Simulation summary

Task: estimate the r2SCAN result for MoIrP (Pnma, No. 62).
Answer: σ_abs/V for a small spherical nanoparticle in water at λ = 400–700 nm 9.1 μm²/μm³ and σ_abs/V for a small spherical nanoparticle in water at λ = 700–1350 nm 2.1 μm²/μm³

Task: estimate the r2SCAN result for LaY2S3 (P-3m1, No. 164).
Answer: σ_abs/V for a small spherical nanoparticle in water at λ = 400–700 nm 61 μm²/μm³ and σ_abs/V for a small spherical nanoparticle in water at λ = 700–1350 nm 3.6 μm²/μm³

Q: What does r2SCAN give for Ba3Ag9Au2 (Immm)?
A: The σ_abs/V for a small spherical nanoparticle in water at λ = 400–700 nm is 33 μm²/μm³ and the σ_abs/V for a small spherical nanoparticle in water at λ = 700–1350 nm is 6.3 μm²/μm³.

Task: estimate the r2SCAN result for NbMo7 (P4/mmm).
Answer: σ_abs/V for a small spherical nanoparticle in water at λ = 400–700 nm 9.5 μm²/μm³ and σ_abs/V for a small spherical nanoparticle in water at λ = 700–1350 nm 4.0 μm²/μm³

Q: What does r2SCAN give for Sr2MgReO6 (C2/m)?
A: The σ_abs/V for a small spherical nanoparticle in water at λ = 400–700 nm is 0.39 μm²/μm³ and the σ_abs/V for a small spherical nanoparticle in water at λ = 700–1350 nm is 1.1 μm²/μm³.

Task: estimate the r2SCAN result for NdPtSn (Pnma, No. 62).
Answer: σ_abs/V for a small spherical nanoparticle in water at λ = 400–700 nm 17 μm²/μm³ and σ_abs/V for a small spherical nanoparticle in water at λ = 700–1350 nm 6.8 μm²/μm³

Task: estimate the r2SCAN result for ScNiIrSn (F-43m, No. 216).
Answer: σ_abs/V for a small spherical nanoparticle in water at λ = 400–700 nm 14 μm²/μm³ and σ_abs/V for a small spherical nanoparticle in water at λ = 700–1350 nm 7.8 μm²/μm³

Q: What does r2SCAN give for Zr2RhZn (P4/mmm)?
A: The σ_abs/V for a small spherical nanoparticle in water at λ = 400–700 nm is 17 μm²/μm³ and the σ_abs/V for a small spherical nanoparticle in water at λ = 700–1350 nm is 5.1 μm²/μm³.

Task: estimate the r2SCAN result for Sc4InC2S (P-6m2).
Answer: σ_abs/V for a small spherical nanoparticle in water at λ = 400–700 nm 17 μm²/μm³ and σ_abs/V for a small spherical nanoparticle in water at λ = 700–1350 nm 6.4 μm²/μm³

Q: What does r2SCAN give for LaRuGeSi2 (I4mm, No. 107)?
A: The σ_abs/V for a small spherical nanoparticle in water at λ = 400–700 nm is 14 μm²/μm³ and the σ_abs/V for a small spherical nanoparticle in water at λ = 700–1350 nm is 4.8 μm²/μm³.

Q: What does r2SCAN give for Ni3Ge4 (C2/m, No. 12)?
A: The σ_abs/V for a small spherical nanoparticle in water at λ = 400–700 nm is 13 μm²/μm³ and the σ_abs/V for a small spherical nanoparticle in water at λ = 700–1350 nm is 4.9 μm²/μm³.

Task: estimate the r2SCAN result for Zr2NiSiP (P63/mmc, No. 194).
Answer: σ_abs/V for a small spherical nanoparticle in water at λ = 400–700 nm 13 μm²/μm³ and σ_abs/V for a small spherical nanoparticle in water at λ = 700–1350 nm 5.6 μm²/μm³

Q: What does r2SCAN give for Ca2Ni2Ga (C2/c, No. 15)?
A: The σ_abs/V for a small spherical nanoparticle in water at λ = 400–700 nm is 22 μm²/μm³ and the σ_abs/V for a small spherical nanoparticle in water at λ = 700–1350 nm is 4.9 μm²/μm³.

Q: What does r2SCAN give for Pd6AuSn2 (C2/m, No. 12)?
A: The σ_abs/V for a small spherical nanoparticle in water at λ = 400–700 nm is 27 μm²/μm³ and the σ_abs/V for a small spherical nanoparticle in water at λ = 700–1350 nm is 4.9 μm²/μm³.

Q: What does r2SCAN give for HfTiZn (I4mm)?
A: The σ_abs/V for a small spherical nanoparticle in water at λ = 400–700 nm is 13 μm²/μm³ and the σ_abs/V for a small spherical nanoparticle in water at λ = 700–1350 nm is 4.5 μm²/μm³.

Q: What does r2SCAN give for MgHf2Zr (P4/mmm)?
A: The σ_abs/V for a small spherical nanoparticle in water at λ = 400–700 nm is 16 μm²/μm³ and the σ_abs/V for a small spherical nanoparticle in water at λ = 700–1350 nm is 4.1 μm²/μm³.

Q: What does r2SCAN give for NaTl-type LiZn?
A: The σ_abs/V for a small spherical nanoparticle in water at λ = 400–700 nm is 51 μm²/μm³ and the σ_abs/V for a small spherical nanoparticle in water at λ = 700–1350 nm is 1.0 μm²/μm³.

Task: estimate the r2SCAN result for Rh2PdAl8 (P-1).
Answer: σ_abs/V for a small spherical nanoparticle in water at λ = 400–700 nm 15 μm²/μm³ and σ_abs/V for a small spherical nanoparticle in water at λ = 700–1350 nm 5.7 μm²/μm³

Task: estimate the r2SCAN result for Co3SnN (Fd-3m, No. 227).
Answer: σ_abs/V for a small spherical nanoparticle in water at λ = 400–700 nm 13 μm²/μm³ and σ_abs/V for a small spherical nanoparticle in water at λ = 700–1350 nm 4.1 μm²/μm³

Task: estimate the r2SCAN result for LiScPdIn (F-43m, No. 216).
Answer: σ_abs/V for a small spherical nanoparticle in water at λ = 400–700 nm 13 μm²/μm³ and σ_abs/V for a small spherical nanoparticle in water at λ = 700–1350 nm 8.1 μm²/μm³

Q: What does r2SCAN give for Mg2PtAu (P4/mmm, No. 123)?
A: The σ_abs/V for a small spherical nanoparticle in water at λ = 400–700 nm is 16 μm²/μm³ and the σ_abs/V for a small spherical nanoparticle in water at λ = 700–1350 nm is 2.7 μm²/μm³.

Q: What does r2SCAN give for CuAu4Si (P4/mmm)?
A: The σ_abs/V for a small spherical nanoparticle in water at λ = 400–700 nm is 22 μm²/μm³ and the σ_abs/V for a small spherical nanoparticle in water at λ = 700–1350 nm is 1.9 μm²/μm³.

Q: What does r2SCAN give for Ti3Si2 (P4/mbm, No. 127)?
A: The σ_abs/V for a small spherical nanoparticle in water at λ = 400–700 nm is 14 μm²/μm³ and the σ_abs/V for a small spherical nanoparticle in water at λ = 700–1350 nm is 5.6 μm²/μm³.

Task: estimate the r2SCAN result for TiNi6Al (P4/mmm).
Answer: σ_abs/V for a small spherical nanoparticle in water at λ = 400–700 nm 11 μm²/μm³ and σ_abs/V for a small spherical nanoparticle in water at λ = 700–1350 nm 2.4 μm²/μm³